| Crystal | Space group | System | Functional | Remark | Result | experiment |
|---|---|---|---|---|---|---|
| CoNiPtW | #47 | (001) biaxial strain, ε = +1.6% | GGA-PBEsol | - | cell volume per atom 12.8 A^3/atom | - |
| HfS2SnTe2 | - | nanosheet, +1.5% in-plane uniaxial strain perpendicular to the shortest lattice vector | RPBE | doubtful | E_vac − E_F 5.28 eV | - |
| NbO4V | #65 | - | GGA-PBEsol | - | electronic DOS in a window of about ±0.2 eV centered on the Fermi energy 0.571 states/eV per atom; spin polarization around the Fermi energy 82.51 %; highest spin moment of any atom 1.189 μB | - |
| wurtzite AlN | P63mc | -0.5% biaxial strain in the (0001) plane | GGA-PBEsol | - | lattice parameter a 3.098 Å; lattice parameter c 4.998 Å; ρ 3.276 g/cm^3; average nearest-neighbour interatomic distance 1.886 Å; shortest Al–neighbor distance in the first coordination shell 1.886 Å; distance from Al to its farthest first-shell neighbor 1.902 Å | unstrained AlN (wurtzite, P63mc): a = 3.112, c = 4.982 Å, density = 3230 kg/m³ (300 K) |
| HfSeTe | #10 | uniaxially strained by +1.2% along [100] | vdW-DF-cx | - | cell volume per atom 27.3 A^3/atom | - |
| MoNbS4 | - | nanosheet | GFN1-xTB (tight binding) | - | electronic DOS in a window of about ±0.2 eV centered on the Fermi energy 0.735 states/eV per atom | - |
| Ba2CaHf3O9 | #38 | - | GGA-PBE | doubtful | lattice parameter c 17.83 Å | - |
| As4MgSi2Zn | #82 | uniaxially strained by -2.4% along [110] | PW91 | - | calculated minimum vertical band gap 1.213 eV | - |